Relaxed structures from a DFT study of the ligand transfer F* + Htfac → tfac* + HF (tfac = trifluoroacetylacetonate), which hands tfac to a top Ga atom (originally bonded to 3 F and 2 O) on fluorinated β-Ga2O3(010), with 11.6 F per nm²

They can include metastable forms and reference structures, such as a clean host or a free molecule. Learned potentials proposed many of the starting structures, and made any amorphous part.

A slab (C5F35Ga48H5O58), relaxed in r2SCAN+rVV10 with the first 48 atoms held:
151
Lattice="11.595 0 0 -2.9132 11.8541 0 0 0 27.5" pbc="T T F"
F 0.421 1.846 6.002
F 6.207 1.847 6.006
F 2.45 10.017 6.001
F 8.243 10.016 6
F 1.438 5.93 6.186
F 7.235 5.929 6.186
F 4.337 5.929 6.371
F 10.134 5.93 6.371
Ga 0.072 5.023 7.224
Ga 5.868 5.022 7.224
Ga 2.802 6.839 7.224
Ga 8.6 6.838 7.224
F 1.545 0.019 7.572
F 7.342 0.02 7.572
Ga 1.18 1.976 7.566
Ga 6.975 1.976 7.567
O 1.456 3.825 7.609
F 4.438 3.794 7.647
O 7.253 3.825 7.608
F 10.237 3.793 7.646
O 1.418 8.035 7.608
O 7.216 8.034 7.609
F -1.565 8.067 7.646
F 4.232 8.066 7.645
Ga 1.692 9.885 7.566
Ga 7.489 9.884 7.566
F 1.327 11.842 7.574
F 7.126 11.844 7.573
O 0.003 5.939 8.832
O 2.871 5.923 8.832
O 5.801 5.938 8.832
O 8.669 5.922 8.832
O 2.711 2.022 8.922
O 8.508 2.022 8.923
Ga 2.882 4.02 8.894
Ga 8.68 4.019 8.893
Ga -0.009 7.841 8.893
Ga 5.79 7.84 8.894
O 0.161 9.838 8.921
O 5.959 9.839 8.92
Ga 4.268 1.071 9.055
Ga 10.066 1.071 9.054
O 0.104 1.823 9.086
O 5.9 1.823 9.087
O 2.77 10.037 9.085
O 8.567 10.038 9.085
Ga -1.396 10.79 9.053
Ga 4.402 10.79 9.053
Ga 5.766 4.843 10.315
Ga -0.035 4.854 10.326
Ga 2.905 7.02 10.312
Ga 8.711 7.01 10.323
O 4.157 3.97 10.374
O 9.957 3.972 10.378
O -1.282 7.896 10.376
O 4.513 7.895 10.375
O 7.337 3.844 10.468
O 1.539 3.851 10.471
O 1.336 8.024 10.47
O 7.134 8.005 10.467
O 4.263 0.077 10.613
O 10.067 0.056 10.585
Ga 1.346 1.859 10.563
Ga 7.136 1.852 10.554
Ga 1.526 10.02 10.568
Ga 7.331 9.998 10.558
O -1.395 11.803 10.584
O 4.417 11.795 10.582
Ga 2.982 4.084 11.886
Ga 8.784 4.073 11.897
O 0.056 5.881 11.864
O 5.857 5.859 11.86
O 2.81 6.002 11.853
O 8.603 5.984 11.86
Ga -0.108 7.802 11.898
Ga 5.692 7.772 11.887
O 2.793 2.087 11.998
O 8.601 2.08 11.974
O 0.082 9.795 11.992
O 5.889 9.761 11.979
Ga 10.171 1.075 12.125
O 5.973 1.948 12.067
O 0.173 1.967 12.08
O 2.69 9.924 12.09
O 8.505 9.891 12.074
Ga -1.493 10.785 12.126
Ga 4.316 10.763 12.115
Ga 4.365 1.072 12.194
O 4.196 4.118 13.385
O 9.993 4.135 13.399
Ga 5.845 4.827 13.379
Ga 0.028 4.883 13.404
Ga 2.807 7.05 13.361
Ga 8.616 6.971 13.403
O -1.359 7.741 13.372
O 4.467 7.739 13.377
Ga 7.275 1.883 13.523
O 1.586 3.934 13.517
O 7.414 3.902 13.51
O 7.067 7.933 13.53
O 1.239 7.971 13.509
O 1.46 0.013 13.618
Ga 1.452 1.916 13.561
Ga 7.235 9.941 13.552
Ga 1.431 9.987 13.597
O 4.392 11.842 13.597
O 7.231 11.842 13.615
O 4.328 0.037 13.74
F 5.733 2.11 14.706
O 8.674 2.096 14.842
F -0.11 2.15 14.809
F 2.749 5.987 14.841
F 3.005 9.656 14.765
O 5.818 9.727 14.844
F 8.78 9.716 14.808
O 2.836 2.151 14.867
Ga 8.887 3.947 14.912
Ga 3.049 4.005 14.86
F 5.87 5.899 14.866
F 8.544 5.915 14.907
F 0.084 5.957 14.893
Ga -0.282 7.908 14.885
Ga 5.573 7.874 14.874
O -0.003 9.747 14.863
Ga 10.077 0.911 15.219
Ga 4.458 10.926 15.207
Ga -1.389 10.95 15.224
Ga 4.231 0.991 15.391
F 0.01 0.007 16.082
F 3.061 11.746 16.091
F -0.088 11.84 16.299
F 5.871 11.838 16.264
H 6.187 2.849 16.439
F -1.055 7.757 16.449
F 9.686 4.11 16.467
F 3.628 4.315 16.486
F 5.123 7.685 16.558
O 6.742 3.64 16.655
O 4.843 1.905 17.011
H 6.576 6.193 17.682
C 6.385 4.128 17.82
H 8.119 5.339 17.857
F 2.247 2.212 18.098
C 4.581 2.517 18.09
C 7.083 5.366 18.198
C 5.373 3.547 18.583
C 3.335 2.052 18.851
F 3.452 0.75 19.148
H 7.024 5.55 19.268
H 5.112 4.008 19.521
F 3.163 2.726 19.993

A slab (C5F35Ga48H5O58), relaxed in r2SCAN+rVV10 with the first 48 atoms held:
151
Lattice="11.595 0 0 -2.9132 11.8541 0 0 0 27.5" pbc="T T F"
F 0.421 1.846 6.002
F 6.207 1.847 6.006
F 2.45 10.017 6.001
F 8.243 10.016 6
F 1.438 5.93 6.186
F 7.235 5.929 6.186
F 4.337 5.929 6.371
F 10.134 5.93 6.371
Ga 0.072 5.023 7.224
Ga 5.868 5.022 7.224
Ga 2.802 6.839 7.224
Ga 8.6 6.838 7.224
F 1.545 0.019 7.572
F 7.342 0.02 7.572
Ga 1.18 1.976 7.566
Ga 6.975 1.976 7.567
O 1.456 3.825 7.609
F 4.438 3.794 7.647
O 7.253 3.825 7.608
F 10.237 3.793 7.646
O 1.418 8.035 7.608
O 7.216 8.034 7.609
F -1.565 8.067 7.646
F 4.232 8.066 7.645
Ga 1.692 9.885 7.566
Ga 7.489 9.884 7.566
F 1.327 11.842 7.574
F 7.126 11.844 7.573
O 0.003 5.939 8.832
O 2.871 5.923 8.832
O 5.801 5.938 8.832
O 8.669 5.922 8.832
O 2.711 2.022 8.922
O 8.508 2.022 8.923
Ga 2.882 4.02 8.894
Ga 8.68 4.019 8.893
Ga -0.009 7.841 8.893
Ga 5.79 7.84 8.894
O 0.161 9.838 8.921
O 5.959 9.839 8.92
Ga 4.268 1.071 9.055
Ga 10.066 1.071 9.054
O 0.104 1.823 9.086
O 5.9 1.823 9.087
O 2.77 10.037 9.085
O 8.567 10.038 9.085
Ga -1.396 10.79 9.053
Ga 4.402 10.79 9.053
Ga 5.765 4.843 10.314
Ga -0.035 4.85 10.32
Ga 2.906 7.018 10.316
Ga 8.713 7.01 10.322
O 4.158 3.968 10.372
O 9.958 3.967 10.371
O -1.282 7.899 10.376
O 4.513 7.894 10.375
O 1.54 3.85 10.469
O 7.333 3.84 10.471
O 1.34 8.027 10.472
O 7.135 8.005 10.465
O 4.265 0.081 10.618
O 10.066 0.055 10.584
Ga 7.131 1.85 10.568
Ga 1.345 1.858 10.562
Ga 1.53 10.023 10.571
Ga 7.329 9.998 10.555
O -1.393 11.803 10.581
O 4.414 11.795 10.585
Ga 2.984 4.08 11.88
Ga 8.783 4.063 11.885
O 0.061 5.887 11.85
O 5.864 5.86 11.856
O 2.812 5.997 11.858
O 8.611 5.978 11.856
Ga -0.103 7.806 11.895
Ga 5.693 7.772 11.886
O 2.792 2.084 12
O 8.591 2.079 11.982
O 0.087 9.795 11.995
O 5.886 9.762 11.981
Ga 10.162 1.078 12.122
O 5.97 1.94 12.094
O 0.168 1.969 12.075
O 2.687 9.939 12.098
O 8.507 9.881 12.069
Ga -1.492 10.78 12.117
Ga 4.317 10.773 12.125
Ga 4.36 1.067 12.206
O 4.216 4.116 13.368
O 10.019 4.116 13.368
Ga 5.859 4.84 13.379
Ga 0.046 4.886 13.382
Ga 2.812 7.032 13.377
Ga 8.623 6.979 13.392
O -1.347 7.739 13.372
O 4.465 7.731 13.371
O 1.599 3.936 13.501
O 7.419 3.901 13.523
O 7.065 7.923 13.52
O 1.25 7.961 13.52
Ga 7.236 9.933 13.543
O 1.452 0.013 13.602
Ga 1.444 1.917 13.556
Ga 7.243 1.882 13.573
Ga 1.441 9.992 13.61
O 4.4 11.838 13.617
O 7.23 11.837 13.605
O 4.333 0.049 13.768
F 5.726 2.132 14.796
F -0.111 2.154 14.805
Ga 3.083 3.999 14.842
F 3.009 9.667 14.766
F 8.78 9.692 14.801
O 8.676 2.098 14.85
O 2.822 2.166 14.868
Ga 8.926 3.946 14.867
F 0.085 5.938 14.885
F 2.759 5.947 14.861
F 5.889 5.904 14.875
F 8.584 5.908 14.886
Ga -0.263 7.906 14.882
Ga 5.557 7.865 14.879
O 0 9.748 14.857
O 5.849 9.71 14.855
Ga 10.076 0.903 15.211
Ga -1.412 10.934 15.199
Ga 4.494 10.904 15.222
Ga 4.204 1.009 15.411
F 3.162 11.74 16.138
F 8.658 11.846 16.064
F 2.71 0.018 16.261
F 5.902 11.829 16.274
F 3.805 4.242 16.443
F 9.635 4.089 16.47
F -0.992 7.742 16.464
F 4.879 7.715 16.482
H 5.297 3.832 16.989
O 4.611 1.746 17.135
O 6.179 4.14 17.323
C 5.314 1.415 18.133
F 1.439 11.072 18.084
C 6.662 3.487 18.338
H 8.596 4.313 18.267
C 5.145 0.019 18.777
C 6.221 2.242 18.782
F 3.419 11.272 18.939
C 7.79 4.18 18.996
H 7.467 5.182 19.289
H 6.709 1.841 19.658
H 8.157 3.634 19.859
F 4.606 0.182 20.002

A slab (C5F35Ga48H5O58), relaxed in r2SCAN+rVV10 with the first 48 atoms held:
151
Lattice="11.595 0 0 -2.9132 11.8541 0 0 0 27.5" pbc="T T F"
F 0.421 1.846 6.002
F 6.207 1.847 6.006
F 2.45 10.017 6.001
F 8.243 10.016 6
F 1.438 5.93 6.186
F 7.235 5.929 6.186
F 4.337 5.929 6.371
F 10.134 5.93 6.371
Ga 0.072 5.023 7.224
Ga 5.868 5.022 7.224
Ga 2.802 6.839 7.224
Ga 8.6 6.838 7.224
F 1.545 0.019 7.572
F 7.342 0.02 7.572
Ga 1.18 1.976 7.566
Ga 6.975 1.976 7.567
O 1.456 3.825 7.609
F 4.438 3.794 7.647
O 7.253 3.825 7.608
F 10.237 3.793 7.646
O 1.418 8.035 7.608
O 7.216 8.034 7.609
F -1.565 8.067 7.646
F 4.232 8.066 7.645
Ga 1.692 9.885 7.566
Ga 7.489 9.884 7.566
F 1.327 11.842 7.574
F 7.126 11.844 7.573
O 0.003 5.939 8.832
O 2.871 5.923 8.832
O 5.801 5.938 8.832
O 8.669 5.922 8.832
O 2.711 2.022 8.922
O 8.508 2.022 8.923
Ga 2.882 4.02 8.894
Ga 8.68 4.019 8.893
Ga -0.009 7.841 8.893
Ga 5.79 7.84 8.894
O 0.161 9.838 8.921
O 5.959 9.839 8.92
Ga 4.268 1.071 9.055
Ga 10.066 1.071 9.054
O 0.104 1.823 9.086
O 5.9 1.823 9.087
O 2.77 10.037 9.085
O 8.567 10.038 9.085
Ga -1.396 10.79 9.053
Ga 4.402 10.79 9.053
Ga -0.033 4.849 10.321
Ga 5.759 4.841 10.314
Ga 2.907 7.011 10.32
Ga 8.717 7.013 10.316
O 4.149 3.975 10.394
O 9.954 3.972 10.382
O -1.28 7.903 10.374
O 4.514 7.892 10.374
O 7.334 3.845 10.467
O 1.538 3.853 10.469
O 1.342 8.023 10.47
O 7.134 8.002 10.465
O 4.27 0.078 10.614
O 10.063 0.055 10.584
Ga 1.349 1.862 10.558
Ga 7.131 1.855 10.56
Ga 1.533 10.022 10.57
Ga 7.332 9.999 10.557
O -1.392 11.803 10.581
O 4.413 11.797 10.584
Ga 2.972 4.081 11.921
Ga 8.778 4.074 11.896
O 5.841 5.845 11.867
O 0.049 5.886 11.853
O 2.813 6 11.867
O 8.601 5.987 11.852
Ga -0.092 7.806 11.89
Ga 5.698 7.767 11.875
O 2.792 2.086 11.981
O 8.595 2.084 11.974
O 0.096 9.794 11.991
O 5.894 9.765 11.982
Ga 10.162 1.075 12.122
O 0.166 1.963 12.073
O 5.966 1.96 12.078
O 2.698 9.92 12.095
O 8.512 9.881 12.065
Ga -1.485 10.773 12.115
Ga 4.321 10.762 12.114
Ga 4.36 1.071 12.199
O 9.985 4.149 13.42
Ga 5.808 4.785 13.369
Ga 0.02 4.896 13.391
Ga 2.829 7.035 13.383
Ga 8.633 6.998 13.378
O -1.335 7.753 13.359
O 4.476 7.767 13.362
Ga 1.449 1.902 13.541
Ga 7.265 1.879 13.544
O 1.567 3.941 13.484
O 7.404 3.904 13.507
O 4.142 4.143 13.482
O 1.265 7.965 13.522
O 7.081 7.957 13.511
Ga 7.246 9.943 13.55
O 1.454 0 13.603
Ga 1.447 9.987 13.604
O 4.406 11.837 13.599
O 7.232 11.833 13.608
O 4.355 0.035 13.741
F 5.772 2.143 14.743
O 2.861 2.126 14.782
O 8.714 2.097 14.809
F -0.1 2.153 14.807
F 5.98 5.93 14.798
Ga 5.594 7.882 14.836
F 3.022 9.675 14.802
F 8.791 9.711 14.803
Ga 2.908 3.985 14.941
Ga 8.84 3.961 14.889
F 0.12 5.956 14.889
F 2.921 6.032 14.901
F 8.614 5.965 14.879
Ga -0.264 7.908 14.88
O 0.014 9.746 14.861
O 5.831 9.717 14.893
Ga 10.089 0.904 15.21
Ga 4.464 10.943 15.217
Ga -1.377 10.952 15.215
Ga 4.249 1.02 15.384
F 3.067 11.815 16.083
F 8.675 11.852 16.071
F 2.795 0.001 16.276
F 5.862 11.849 16.262
F -1.049 7.753 16.438
F 5.1 7.495 16.51
F 8.981 4.145 16.626
F 2.333 4.221 16.567
H 5.09 5.811 16.83
O 4.504 2.085 16.967
O 5.072 4.838 17.013
H 7.63 5.698 17.794
C 5.28 2.108 17.956
C 5.91 4.518 17.961
C 5.975 3.215 18.439
F 1.737 11.703 18.392
C 6.794 5.58 18.495
H 6.269 6.533 18.559
F 6.735 0.372 18.716
C 5.471 0.815 18.786
H 6.634 3.046 19.278
H 7.211 5.307 19.461
F 5.21 1.075 20.081

A slab (C5F34Ga48H4O58), relaxed in r2SCAN+rVV10 with the first 48 atoms held:
149
Lattice="11.595 0 0 -2.9132 11.8541 0 0 0 27.5" pbc="T T F"
F 0.421 1.846 6.002
F 6.207 1.847 6.006
F 2.45 10.017 6.001
F 8.243 10.016 6
F 1.438 5.93 6.186
F 7.235 5.929 6.186
F 4.337 5.929 6.371
F 10.134 5.93 6.371
Ga 0.072 5.023 7.224
Ga 5.868 5.022 7.224
Ga 2.802 6.839 7.224
Ga 8.6 6.838 7.224
F 1.545 0.019 7.572
F 7.342 0.02 7.572
Ga 1.18 1.976 7.566
Ga 6.975 1.976 7.567
O 1.456 3.825 7.609
F 4.438 3.794 7.647
O 7.253 3.825 7.608
F 10.237 3.793 7.646
O 1.418 8.035 7.608
O 7.216 8.034 7.609
F -1.565 8.067 7.646
F 4.232 8.066 7.645
Ga 1.692 9.885 7.566
Ga 7.489 9.884 7.566
F 1.327 11.842 7.574
F 7.126 11.844 7.573
O 0.003 5.939 8.832
O 2.871 5.923 8.832
O 5.801 5.938 8.832
O 8.669 5.922 8.832
O 2.711 2.022 8.922
O 8.508 2.022 8.923
Ga 2.882 4.02 8.894
Ga 8.68 4.019 8.893
Ga -0.009 7.841 8.893
Ga 5.79 7.84 8.894
O 0.161 9.838 8.921
O 5.959 9.839 8.92
Ga 4.268 1.071 9.055
Ga 10.066 1.071 9.054
O 0.104 1.823 9.086
O 5.9 1.823 9.087
O 2.77 10.037 9.085
O 8.567 10.038 9.085
Ga -1.396 10.79 9.053
Ga 4.402 10.79 9.053
Ga -0.034 4.845 10.314
Ga 5.764 4.848 10.321
Ga 2.906 7.017 10.314
Ga 8.713 7.011 10.322
O 4.159 3.97 10.379
O 9.955 3.97 10.372
O -1.283 7.902 10.376
O 4.516 7.89 10.374
O 1.54 3.849 10.468
O 7.333 3.844 10.468
O 1.341 8.026 10.47
O 7.134 8.004 10.467
O 4.266 0.079 10.615
O 10.066 0.056 10.586
Ga 1.347 1.858 10.559
Ga 7.129 1.851 10.568
Ga 1.531 10.021 10.569
Ga 7.329 9.999 10.559
O -1.394 11.801 10.582
O 4.412 11.796 10.586
O 0.064 5.891 11.837
Ga 2.989 4.077 11.892
Ga 8.773 4.07 11.884
O 5.856 5.854 11.872
O 2.816 5.993 11.853
O 8.606 5.986 11.861
Ga -0.106 7.806 11.895
Ga 5.698 7.772 11.884
O 2.796 2.086 11.988
O 8.589 2.082 11.98
O 0.085 9.791 11.989
O 5.888 9.766 11.981
Ga 10.16 1.079 12.125
O 0.17 1.962 12.073
O 5.966 1.957 12.09
O 2.691 9.934 12.095
O 8.504 9.875 12.075
Ga -1.495 10.771 12.116
Ga 4.318 10.774 12.128
Ga 4.362 1.069 12.2
O 4.199 4.127 13.425
O 10.021 4.116 13.351
Ga 5.852 4.838 13.404
Ga 0.042 4.886 13.361
Ga 2.821 7.042 13.36
Ga 8.619 6.98 13.403
O -1.339 7.717 13.388
O 4.467 7.752 13.355
Ga 1.447 1.895 13.546
O 1.591 3.931 13.487
O 7.423 3.912 13.525
O 7.063 7.93 13.535
O 1.255 7.962 13.512
Ga 7.249 1.898 13.569
Ga 7.228 9.937 13.554
Ga 1.437 9.997 13.602
O 7.227 11.84 13.611
O -1.468 11.852 13.603
O 4.391 11.852 13.613
O 4.337 0.047 13.75
O 2.836 2.133 14.831
O 8.686 2.109 14.847
F -0.101 2.15 14.804
F 5.743 2.157 14.793
F 2.817 5.972 14.843
O -0.008 9.742 14.838
F 3.002 9.67 14.769
F 8.778 9.694 14.817
Ga 8.962 3.946 14.873
Ga 3.005 3.985 14.851
F 0.125 5.917 14.871
F 5.881 5.915 14.894
F 8.591 5.902 14.897
Ga -0.231 7.897 14.882
Ga 5.535 7.887 14.877
O 5.823 9.729 14.854
Ga 10.07 0.904 15.22
Ga -1.404 10.936 15.207
Ga 4.453 10.93 15.226
Ga 4.277 1.006 15.405
F 11.565 0.001 16.071
F 3.053 11.775 16.09
F -0.171 11.83 16.278
F 5.854 11.842 16.265
F 9.784 4.092 16.419
F -0.814 7.695 16.516
F 4.808 7.724 16.459
O 3.155 4.219 16.66
O 4.425 1.834 17.108
H 0.413 4.483 17.182
C 2.392 3.882 17.642
H 1.443 5.778 17.766
C 1.199 4.725 17.91
C 3.614 1.797 18.082
C 2.678 2.76 18.427
F 1.57 11.477 18.515
H 0.788 4.557 18.903
C 3.697 0.568 19.014
F 2.483 0.043 19.237
H 2.069 2.578 19.301
F 4.197 0.947 20.206

A slab (C5F35Ga48H5O58), relaxed in r2SCAN+rVV10 with the first 48 atoms held:
151
Lattice="11.595 0 0 -2.9132 11.8541 0 0 0 27.5" pbc="T T F"
F 0.421 1.846 6.002
F 6.207 1.847 6.006
F 2.45 10.017 6.001
F 8.243 10.016 6
F 1.438 5.93 6.186
F 7.235 5.929 6.186
F 4.337 5.929 6.371
F 10.134 5.93 6.371
Ga 0.072 5.023 7.224
Ga 5.868 5.022 7.224
Ga 2.802 6.839 7.224
Ga 8.6 6.838 7.224
F 1.545 0.019 7.572
F 7.342 0.02 7.572
Ga 1.18 1.976 7.566
Ga 6.975 1.976 7.567
O 1.456 3.825 7.609
F 4.438 3.794 7.647
O 7.253 3.825 7.608
F 10.237 3.793 7.646
O 1.418 8.035 7.608
O 7.216 8.034 7.609
F -1.565 8.067 7.646
F 4.232 8.066 7.645
Ga 1.692 9.885 7.566
Ga 7.489 9.884 7.566
F 1.327 11.842 7.574
F 7.126 11.844 7.573
O 0.003 5.939 8.832
O 2.871 5.923 8.832
O 5.801 5.938 8.832
O 8.669 5.922 8.832
O 2.711 2.022 8.922
O 8.508 2.022 8.923
Ga 2.882 4.02 8.894
Ga 8.68 4.019 8.893
Ga -0.009 7.841 8.893
Ga 5.79 7.84 8.894
O 0.161 9.838 8.921
O 5.959 9.839 8.92
Ga 4.268 1.071 9.055
Ga 10.066 1.071 9.054
O 0.104 1.823 9.086
O 5.9 1.823 9.087
O 2.77 10.037 9.085
O 8.567 10.038 9.085
Ga -1.396 10.79 9.053
Ga 4.402 10.79 9.053
Ga 5.765 4.843 10.316
Ga -0.035 4.854 10.326
Ga 2.905 7.02 10.312
Ga 8.712 7.01 10.323
O 4.156 3.971 10.376
O 9.956 3.972 10.378
O -1.282 7.896 10.376
O 4.513 7.895 10.375
O 7.337 3.845 10.467
O 1.54 3.852 10.471
O 1.336 8.024 10.47
O 7.134 8.005 10.467
O 4.264 0.077 10.612
O 10.067 0.055 10.585
Ga 1.347 1.86 10.562
Ga 7.136 1.853 10.553
Ga 1.527 10.019 10.568
Ga 7.331 9.998 10.558
O -1.395 11.803 10.584
O 4.417 11.795 10.582
Ga 2.982 4.084 11.89
Ga 8.782 4.074 11.897
O 0.056 5.882 11.864
O 5.854 5.858 11.862
O 2.812 6.001 11.853
O 8.601 5.985 11.86
Ga -0.108 7.802 11.898
Ga 5.693 7.772 11.887
O 2.794 2.088 11.997
O 8.601 2.08 11.973
O 0.082 9.795 11.992
O 5.89 9.762 11.979
Ga 10.171 1.075 12.124
O 5.972 1.95 12.065
O 0.173 1.967 12.079
O 2.691 9.923 12.09
O 8.505 9.89 12.074
Ga -1.492 10.783 12.126
Ga 4.317 10.762 12.115
Ga 4.365 1.072 12.194
O 4.19 4.12 13.397
O 9.991 4.137 13.399
Ga 5.841 4.825 13.381
Ga 0.025 4.884 13.404
Ga 8.617 6.971 13.405
Ga 2.81 7.051 13.36
O -1.357 7.738 13.373
O 4.469 7.744 13.377
Ga 7.277 1.884 13.52
O 1.582 3.934 13.516
O 7.413 3.903 13.508
O 7.068 7.933 13.532
O 1.241 7.971 13.509
O 1.46 0.012 13.617
Ga 1.452 1.914 13.558
Ga 7.236 9.942 13.552
Ga 1.432 9.987 13.597
O 4.392 11.843 13.595
O 7.232 11.843 13.614
O 4.33 0.037 13.739
F 5.735 2.112 14.701
F -0.108 2.15 14.808
O 8.674 2.096 14.839
F 2.762 5.993 14.842
F 3.005 9.66 14.769
O 5.818 9.731 14.844
F 8.781 9.716 14.807
O 2.838 2.147 14.86
Ga 8.885 3.947 14.913
Ga 3.031 4.006 14.867
F 5.863 5.898 14.868
F 8.542 5.915 14.909
F 0.091 5.957 14.893
Ga -0.279 7.907 14.885
Ga 5.575 7.878 14.874
O -0.002 9.747 14.861
Ga 10.078 0.912 15.218
Ga 4.458 10.93 15.207
Ga -1.386 10.951 15.224
Ga 4.233 0.994 15.39
F 0.014 0.007 16.081
F 3.061 11.755 16.091
F -0.078 11.836 16.297
F 5.873 11.84 16.264
H 6.217 2.855 16.418
F -1.052 7.756 16.449
F 9.705 4.109 16.458
F 3.5 4.303 16.53
O 6.771 3.647 16.629
F 5.138 7.686 16.561
O 4.844 1.929 17.002
H 6.625 6.217 17.634
C 6.408 4.154 17.787
H 8.157 5.346 17.828
F 2.253 2.157 18.043
C 4.577 2.571 18.061
C 7.118 5.387 18.159
C 5.381 3.599 18.544
C 3.325 2.134 18.831
H 7.051 5.58 19.227
F 3.498 0.877 19.268
H 5.113 4.082 19.469
F 3.092 2.914 19.891

A slab (C5F35Ga48H5O58), relaxed in r2SCAN+rVV10 with the first 48 atoms held:
151
Lattice="11.595 0 0 -2.9132 11.8541 0 0 0 27.5" pbc="T T F"
F 0.421 1.846 6.002
F 6.207 1.847 6.006
F 2.45 10.017 6.001
F 8.243 10.016 6
F 1.438 5.93 6.186
F 7.235 5.929 6.186
F 4.337 5.929 6.371
F 10.134 5.93 6.371
Ga 0.072 5.023 7.224
Ga 5.868 5.022 7.224
Ga 2.802 6.839 7.224
Ga 8.6 6.838 7.224
F 1.545 0.019 7.572
F 7.342 0.02 7.572
Ga 1.18 1.976 7.566
Ga 6.975 1.976 7.567
O 1.456 3.825 7.609
F 4.438 3.794 7.647
O 7.253 3.825 7.608
F 10.237 3.793 7.646
O 1.418 8.035 7.608
O 7.216 8.034 7.609
F -1.565 8.067 7.646
F 4.232 8.066 7.645
Ga 1.692 9.885 7.566
Ga 7.489 9.884 7.566
F 1.327 11.842 7.574
F 7.126 11.844 7.573
O 0.003 5.939 8.832
O 2.871 5.923 8.832
O 5.801 5.938 8.832
O 8.669 5.922 8.832
O 2.711 2.022 8.922
O 8.508 2.022 8.923
Ga 2.882 4.02 8.894
Ga 8.68 4.019 8.893
Ga -0.009 7.841 8.893
Ga 5.79 7.84 8.894
O 0.161 9.838 8.921
O 5.959 9.839 8.92
Ga 4.268 1.071 9.055
Ga 10.066 1.071 9.054
O 0.104 1.823 9.086
O 5.9 1.823 9.087
O 2.77 10.037 9.085
O 8.567 10.038 9.085
Ga -1.396 10.79 9.053
Ga 4.402 10.79 9.053
Ga 5.765 4.843 10.316
Ga -0.035 4.854 10.326
Ga 2.905 7.02 10.312
Ga 8.712 7.01 10.323
O 4.156 3.971 10.376
O 9.956 3.972 10.378
O -1.282 7.897 10.376
O 4.514 7.895 10.375
O 7.337 3.844 10.467
O 1.54 3.852 10.472
O 1.336 8.024 10.47
O 7.134 8.004 10.467
O 4.264 0.077 10.612
O 10.067 0.055 10.585
Ga 1.347 1.859 10.562
Ga 7.136 1.852 10.553
Ga 1.526 10.019 10.568
Ga 7.331 9.997 10.558
O -1.395 11.803 10.584
O 4.416 11.795 10.582
Ga 2.982 4.084 11.889
Ga 8.782 4.074 11.897
O 0.056 5.882 11.863
O 5.854 5.858 11.863
O 2.811 6.002 11.853
O 8.601 5.985 11.86
Ga -0.108 7.802 11.898
Ga 5.692 7.772 11.887
O 2.793 2.087 11.997
O 8.6 2.08 11.973
O 0.082 9.795 11.992
O 5.889 9.761 11.979
Ga 10.17 1.075 12.124
O 5.972 1.95 12.066
O 0.172 1.967 12.079
O 2.69 9.923 12.09
O 8.505 9.889 12.074
Ga -1.493 10.783 12.126
Ga 4.316 10.763 12.115
Ga 4.365 1.072 12.194
O 4.189 4.12 13.396
O 9.992 4.136 13.398
Ga 5.841 4.825 13.382
Ga 0.025 4.885 13.403
Ga 8.616 6.971 13.404
Ga 2.809 7.051 13.361
O -1.358 7.738 13.373
O 4.468 7.742 13.378
Ga 7.275 1.884 13.522
O 1.582 3.934 13.516
O 7.413 3.902 13.51
O 7.067 7.933 13.532
O 1.24 7.971 13.509
O 1.458 0.011 13.617
Ga 1.45 1.914 13.558
Ga 7.235 9.941 13.552
Ga 1.432 9.987 13.597
O 4.392 11.843 13.596
O 7.23 11.843 13.614
O 4.329 0.037 13.739
F 5.734 2.111 14.703
F -0.11 2.15 14.808
O 8.673 2.096 14.841
F 2.758 5.992 14.842
F 3.004 9.659 14.768
O 5.817 9.729 14.845
F 8.78 9.715 14.808
O 2.836 2.147 14.858
Ga 8.888 3.947 14.912
Ga 3.031 4.005 14.865
F 5.863 5.897 14.869
F 8.543 5.915 14.908
F 0.089 5.957 14.893
Ga -0.279 7.908 14.884
Ga 5.575 7.878 14.875
O -0.003 9.748 14.861
Ga 10.076 0.911 15.218
Ga 4.457 10.929 15.208
Ga -1.389 10.95 15.224
Ga 4.23 0.993 15.389
F 0.009 0.006 16.081
F 3.061 11.753 16.091
F -0.086 11.838 16.298
F 5.87 11.839 16.264
H 6.202 2.851 16.431
F 9.697 4.108 16.463
F 3.504 4.303 16.526
F -1.046 7.757 16.451
O 6.753 3.645 16.644
F 5.137 7.683 16.562
O 4.834 1.922 17
H 6.587 6.209 17.653
C 6.385 4.145 17.802
H 8.125 5.349 17.852
F 2.236 2.184 18.07
C 4.567 2.547 18.07
C 7.085 5.382 18.18
C 5.362 3.577 18.559
C 3.321 2.089 18.837
F 3.473 0.805 19.195
H 7.01 5.573 19.247
H 5.094 4.051 19.489
F 3.123 2.809 19.946
